DFT results

formula, symmetry, system, functional, remark, result
lanthanum copper oxide (La₂Cu₂O₅), No. 55, "Lu at the La position, 1/8 substitution", GGA-PBEsol, doubtful: the result may have an error that comes from the set-up or the analysis, average bond length at the dopant site (10 nearest neighbors) 2.563 Å
intermetallic Co₂PtNiAl₂, No. 99, "(110) face, film 3.9 angstroms in thickness", PBEsol+SOC, doubtful: it includes the strain energy of another functional's geometry, specific surface energy 2.3 J m-2
scandium indium gallium nitride (ScInGaN₃), No. 156, "Zr at the Sc position (site 2 of 2), 1/6 substitution", r²SCAN, doubtful, net μ_spin per cell 0.182 Bohr magnetons; maximum atom-resolved spin moment 0.016 Bohr magnetons
intermetallic LiScPdSn, No. 216, -, r²SCAN, -, enthalpy of formation -0.8 eV atom⁻¹
Ga₃AlPSb₃, -, "film, in (112̄0) orientation,, approximately 8 Å thick, indexed in the ordered unit cell, with Bi on the outermost Sb sites", r²SCAN, -, ionization potential 4.7 eV
intermetallic Sc₄RhNi₂Zn, No. 166, "Ag at the Rh position, 1/4 substitution", HSE, -, ΔE_sub 2.2 eV
cobalt nickel silicide (Co₂NiSi₃), No. 164, -, GGA-PBEsol, -, volume per atom 11 Å³/atom
LiInSi₂O₆, No. 15, "(001) face, film 5.1 angstroms in thickness", mBEEF, -, ionization potential 6.4 eV
intermetallic TaPd₆Al, No. 123, -, r²SCAN, -, DOS within ~0.4 eV of EF 0.201 states/eV per atom
cesium manganese bromide (Cs₂MnBr₆), -, "film, in (111) orientation,, approximately 12 Å thick, indexed in the ordered unit cell, with Rb on the outermost Cs sites", PBEsol+DMFT, -, maximum long-time d-shell magnetic moment in the paramagnetic phase 3.375 Bohr magnetons; largest instantaneous d-electron local moment 3.582 Bohr magnetons
Co2GaAl, Fm-3m, -, MVS, -, DOS within ~0.2 eV of EF 0.534 states/eV per atom; average Fermi velocity 3.075 10⁵ m/s
barium calcium tantalum oxide (Ba₂CaTaO₆), No. 12, "K at the Ca position, 1/4 substitution", r²SCAN, -, a-axis length 10.45 Å; unit-cell edge length b 6.018 Å; cell parameter along the c axis 6.112 Å; average bond length at the dopant site (6 nearest neighbors) 2.470 Å; atomic volume change ΔΩ/Ω0 2.239 %
BaPt₂AsSb, No. 11, "(010) face, film 4.6 angstroms in thickness", MVS, -, work function Φ 3.4 eV
hafnium zirconium titanium arsenide (HfZrTi₂As₂), No. 107, "(100) face, film 5.6 angstroms in thickness", GGA-PBEsol, -, specific surface energy 2.1 J m-2
sudovikovite (platinum diselenide), -, "neutral N interstitial, 27-atom supercell", vdW-DF-C09, -, DOS within ~0.4 eV of EF 0.233 states/eV per atom
intermetallic CoAu₂CuSn₄, No. 156, "(112̄0) face, film 10.3 angstroms in thickness", r2SCAN+rVV10, -, DOS within ~0.2 eV of EF 0.594 states/eV per atom
ScPd5As, P4/mmm, "Si substituting for As, 1 in 4", HSE, -, DOS within ~0.4 eV of EF 0.172 states/eV per atom
Ba3LaS4, P2/c, -, PET-MAD-S 1.6 (machine-learned potential), -, enthalpy of formation -2.4 eV atom⁻¹
HfPt2Au, P4/mmm, "(110) surface, 12.2 Å film", MACE-MPA-0 (machine-learned potential), -, specific surface energy 1.1 J m-2
Nb4Ru5Ir, P-1, "neutral Nb vacancy (12-fold site), 30-atom cell, from the pure elements", PET-OMAD-S (machine-learned potential), -, formation energy 3.2 eV
platinum telluride (PtTe), No. 131, "(101) face, film 3.4 angstroms in thickness", mBEEF, doubtful: it includes the strain energy of another functional's geometry, specific surface energy 0.7 J m-2
lead cadmium sulfide (Pb₄CdS₅), No. 79, -, GGA-PBEsol, -, "single-crystal elastic constant C13 19.63 GPa; single-crystal elastic constant C33 112.3 GPa; single-crystal elastic constant C44 17.05 GPa; VRH Poisson's ratio 0.297; aggregate compressional wave velocity VP 3.529 km/s; speed of sound (shear waves, polycrystal) 1.897 km/s"
intermetallic Sc₂ZrPd₃, No. 123, "neutral missing Pd atom (8-fold site), 24-atom simulation cell, with respect to the elemental phases", r2SCAN+D3(BJ), doubtful: it includes the strain energy of another functional's geometry, formation energy 2.6 eV
K₄CdCl₆ (potassium hexachlorocadmate), No. 167, "neutral interstitial Cd, 44-atom supercell", GGA-PBEsol, -, computed largest spacing between adjacent energy levels near the Fermi level 2.107 eV; computed energy separation between the highest filled and lowest empty states 2.004 eV